1. α-cristobalite SiO2(101) with a single-silanol density of 4.9 nm⁻², band of the C-C stretch of CH bonded to two C and Ru (mixed with the bend of CH bonded to two C and Ru; C-C stretch of CH2 bonded to two C; the higher in wavenumber of 2 such; one mode per cell) at the reacting site before the step O-Ru(EtCp)* + N2H4 → O-Ru(NHNH2)* + EtCpH (earlier: Ru(EtCp)(dmpd) binds at O-H and loses dmpd as Hdmpd; dmpd = 2,4-dimethylpentadienyl), cell area 1.6 nm²: rev-vdW-DF2 (remark: not checked against measurements) out-of-plane IR intensity per cell 0.2 km/mol